{"compound": "Al₂Ca₂Se₅", "space_group": "Ima2", "method": "HSE06", "calculated energy band gap [eV]": 1.51}
{"compound": "InAg₂Cu", "space_group": "I4/mmm", "method": "PBEsol", "calculated energy band gap [eV]": 0.00}
{"compound": "Ga₂RhMg₃", "space_group": "Immm", "system": "-1% uniaxial deformation along [100]", "method": "r²SCAN+SOC", "calculated energy band gap [eV]": 0.00}
{"compound": "full-Heusler AuBa₂Sb", "system": "under biaxial strain of +3% in the (001) plane", "method": "HSE06", "calculated energy band gap [eV]": 0.88}
{"compound": "RuW₂Ta", "space_group": "Pm", "method": "HSE12s", "calculated energy band gap [eV]": 0.00}
{"compound": "hexagonal lanthana", "system": "-1.5% uniaxial deformation along [11̄00]", "method": "r²SCAN0", "calculated energy band gap [eV]": 6.33, "measured": "unstrained La2O3 (P-3m1): band gap 5.4 eV"}
{"compound": "Fe₃WSi₂", "space_group": "P4/mmm", "method": "HSE03", "calculated energy band gap [eV]": 0.00}
{"compound": "AlSe", "space_group": "R3m", "method": "LDA+SOC", "calculated energy band gap [eV]": 1.07}
{"compound": "MgZn2Se3", "space_group": "P-4m2", "method": "evGW0@PBEsol", "calculated energy band gap [eV]": 2.89}
{"compound": "TiRu2RhAl2", "space_group": "Cmmm", "system": "+2.4% uniaxial strain along [010], other dimensions held", "method": "r²SCAN+SOC", "calculated energy band gap [eV]": 0.00}
{"compound": "BiRbK₂F₆", "space_group": "R3", "method": "HSE06", "calculated energy band gap [eV]": 6.25}
{"compound": "NiCuGe₃O₈", "space_group": "Cm", "system": "-2.25% biaxial strain parallel to (100), zero out-of-plane strain", "method": "HISS", "calculated energy band gap [eV]": 4.76}
{"compound": "Al₄Cu₂NiRu", "space_group": "Pmmm", "method": "PBEsol", "calculated energy band gap [eV]": 0.00}
{"compound": "orthorhombic barium disilicide", "space_group": "Pnma", "system": "-1% uniaxial deformation along [010]", "method": "LDA", "calculated energy band gap [eV]": 0.76, "measured": "unstrained BaSi2 (orthorhombic BaSi2 type, Pnma): band gap 1.3 eV (300 K, indirect)"}
{"compound": "Ti₃NbC₄", "space_group": "Pmmm", "method": "HSE06", "calculated energy band gap [eV]": 0.00}
{"compound": "ZnCdMg₂O₄", "space_group": "P4̄m2", "system": "at 8 GPa", "method": "HSE06", "calculated energy band gap [eV]": 3.05}
{"compound": "rhombohedral indium monoselenide", "method": "HSE06+D3(BJ)", "calculated energy band gap [eV]": 1.15, "measured": "band gap 1.25 eV (γ, single crystal, 298 K, PL peak energy, exfoliated multilayer flake about 20 nm thick, photoluminescence)"}
{"compound": "Be₄S₃O", "space_group": "P4̄3m", "method": "r²SCAN+rVV10", "calculated energy band gap [eV]": 2.91}
{"compound": "AlGaInP₃", "space_group": "Imm2", "method": "DD-r²SCANH", "calculated energy band gap [eV]": 2.41}
{"compound": "PbSnFe₂", "space_group": "Imm2", "method": "HSE06", "calculated energy band gap [eV]": 0.00}
{"compound": "ZnAgAu₂Sc₂Mg₂", "space_group": "P4̄m2", "method": "PBEsol", "calculated energy band gap [eV]": 0.00}
{"compound": "YTiB4", "space_group": "P6/mmm", "method": "HSE06", "calculated energy band gap [eV]": 0.00}
{"compound": "MgGaAlSeS2Te", "space_group": "P1", "system": "+1.6% biaxial strain in the (001) plane, other dimensions held", "method": "HSE06", "calculated energy band gap [eV]": 2.85}
{"compound": "Ga7P3As2Sb2", "space_group": "R3m", "system": "+2.4% shear strain between [11-20] and [0001]", "method": "r²SCAN", "calculated energy band gap [eV]": 0.00}